DFT results

| Formula | Space group | Functional | Remark | Calculated electronic band gap [eV] |
|---|---|---|---|---|
| orthorhombic Ga2AsCl | Pmn21 | DFT-LDA | doubtful: the gap is so narrow that the bands may be crossed or inverted | 0.07 |